Computed values

formula & case & method & remark & result \\
\hline
hydroxylated (111) surface of bixbyite In$_2$O$_3$ with a bridging OH density of 3.4 nm⁻² & band of the O-H stretch of OH bonded to three In (3 modes per cell) at the reacting site before the step O-H* + HfCl4 → O-HfCl3* + HCl, 1.8 nm² cell & rev-vdW-DF2 & not checked against measurements & IR intensity per cell with the field normal to the surface 46 km/mol \\
β-Si$_3$N$_4$(0001) with 6.0 NH$_2$/nm² and 6.0 NH/nm² & band of the N-H stretch of weakly hydrogen-bonded NH2 bonded to Hf and Si (one mode per cell) at the reacting site before the step N-HfCl3* + NH3 → N-HfCl2(NH2)* + HCl (earlier: HfCl4 binds at N-H and loses Cl as HCl), 1.5 nm² cell & PBEsol & not checked against measurements; rough, from few k-points & I$_{IR}$ per cell (in-plane, x + y) 170 km/mol \\
clean 2×1-reconstructed Si(001) surface & band of the scissor of AsH2 bonded to Si (one mode per cell) at the reacting site after the step AsH3(g) → AsH2* + H* (at the two atoms of one dimer (bare Si and bare Si)), 2.4 nm² cell & rev-vdW-DF2 & not checked against measurements; the product may have lower forms & IR intensity per cell with the field normal to the surface 0.2 km/mol \\
H/Ge(110) (H-capped everywhere but the reacting site) & band of the Ge-H stretch of GeH bonded to three Ge (2 modes per cell) at the reacting site after the step SiH4(g) → SiH3* + H* (at two bonded surface atoms (bare Ge and bare Ge)), 1.4 nm² cell & rev-vdW-DF2 & not checked against measurements; the product may have lower forms & IR intensity per cell with the field normal to the surface 24 km/mol \\
hydroxyl-covered (0001) face of alpha-Al$_2$O$_3$ with 15.3 bridged OH groups/nm² & band of the bend of OH bonded to two Al (the highest in wavenumber of 3 such; 8 modes per cell) at the reacting site before the step O-H* + HfI4 → O-HfI3* + HI, 1.4 nm² cell & PBEsol & not checked against measurements & IR intensity per cell with the field normal to the surface 58 km/mol \\
hydrogen-terminated C-face 4H-SiC(000$\bar{1}$) surface (one H on each surface C) & band of the C-H stretch of CH bonded to three Si (12 modes per cell), 1.0 nm² cell & PBEsol & not checked against measurements & IR intensity per cell with the field normal to the surface 16 km/mol \\
α-cristobalite SiO2(101) with 4.9 single silanols per nm² & band of the Hf-O stretch of OH bonded to Hf (mixed with the motion of the slab's own bonds; the highest in wavenumber of 3 such; one mode per cell) at the reacting site before the step Hf-O-H* + SiCl4 → Hf-O-SiCl3* + HCl (earlier: HfCl4 binds at O-H and loses Cl as HCl, then H2O replaces the grafted group's Cl with OH, releasing HCl (three times)), 1.6 nm² cell & PBEsol & not checked against measurements; less sure, as it couples to atoms that were held; rough, from few k-points & I$_{IR}$ per cell (in-plane, x + y) 100 km/mol \\
hydroxylated m-HfO$_2$($\bar{1}$11) with 2.3 terminal and 2.3 bridging OH groups per nm² & band of the skeletal bend at C bonded to C and two O (mixed with the skeletal bend at C bonded to C and three F; the lower in wavenumber of 2 such; one mode per cell) at the reacting site after the step OH* + CF3COOH → O2CCF3* + H2O, 1.3 nm² cell & PBEsol & not checked against measurements; the product may have lower forms & IR intensity per cell with the field normal to the surface 0.8 km/mol \\
AlN(0001) with NH$_2$ and NH$_3$ coadsorbed in a 3:1 ratio and occupying all top-layer Al sites & band of the Al-N stretch of NH2 bonded to Al (mixed with the motion of the slab's own bonds; the higher in wavenumber of 2 such; one mode per cell), 1.0 nm² cell & rev-vdW-DF2 & not checked against measurements; the slab has an unscreened polarization field; less sure, as it couples to atoms that were held & IR intensity per cell with the field normal to the surface 210 km/mol \\
bare Ru(0001) surface & band of the skeletal bend at Ru bonded to C and 9 Ru (mixed with the skeletal bend at CH2 bonded to C and three Ru; antisymmetric Ru-C stretch of CH2 bonded to C and three Ru; one mode per cell) at the reacting site before the step Et* + H* → C2H6 (earlier: C2H6 dissociates at a bond to H), 1.0 nm² cell & r2SCAN+rVV10 & not checked against measurements & IR intensity per cell with the field normal to the surface 0.0 km/mol \\